compound	system	method	remark	distance from N to its nearest bonded Si neighbour [Å]	d_max(N–Si) [Å]	z coordinate relative to the highest non-hydrogen atom of the slab without adsorbate [Å]
HfO₂(001) (monoclinic, clean surface)	N atom (bonded to 3 Si) of intact adsorbed trisilylamine, surface coverage 0.95 nm⁻²	r2SCAN+rVV10	the surface is metastable, as it has a lower form; at best metastable, as a reacted form is lower; a bond of the surface opens	1.70	1.75	2.5